First-principles data

compound	space group	case	functional	remark	result
AlGa₃PN₃	Pm	-1.6% uniaxial strain along [100]	r²SCAN	-	softest optical mode frequency at q = 0 (negative if unstable) 99.01 cm^-1
Ba6HfO8	Fm-3m	at 4 GPa	r²SCAN	-	softest optical mode frequency at q = 0 (negative if unstable) 26.99 cm^-1; average high-frequency dielectric constant 3.689; long-wavelength index of refraction (isotropic average) 1.921; extraordinary minus ordinary refractive index 0.000
Ni3O8	R-3	-	SevenNet-l3i5 (machine-learned potential)	not the ground state	softest optical mode frequency at q = 0 (negative if unstable) 116.2 cm^-1
MoP₂	Cmc2₁	-1.5% uniaxial strain along [100]	r²SCAN	-	softest optical mode frequency at q = 0 (negative if unstable) 218.9 cm^-1
wurtzite InP	P63mc	+1.5% shear strain between [11-20] and [0001]	r²SCAN	-	softest optical mode frequency at q = 0 (negative if unstable) 53.91 cm^-1
Ir₃Re	P6₃/mmc	-	r²SCAN	-	softest optical mode frequency at q = 0 (negative if unstable) 88.67 cm^-1
BaP2B2O7	R-3m	-	PET-OMAD-S (machine-learned potential)	-	softest optical mode frequency at q = 0 (negative if unstable) -27.01 cm^-1
MoCoN₂	P6₃mc	-	PBEsol	-	softest optical mode frequency at q = 0 (negative if unstable) 62.16 cm^-1